{"compound": "β-Ga2O3", "system": "Li at the Ga position, Cs-symmetric center with net charge +1 at a 4-coordinated gallium position", "method": "RPBE at r²SCAN's lattice", "remark": "the ground state's spin is unsure", "average distance between the defect Li atom and 3 neighboring O atoms [Å]": 1.869}